β-Ni2P2O7: theory against experiment

Density
- measured: 4.1698 g/cm³ (β, single crystal, 853 K, X-ray density, high-temperature Weissenberg X-ray)
- calculated, r2SCAN: 4.21 g/cm³
- calculated, r2SCAN+U: 4.18 g/cm³
- calculated, r2SCAN+U+rVV10: 4.22 g/cm³
- calculated, r2SCAN+rVV10: 4.25 g/cm³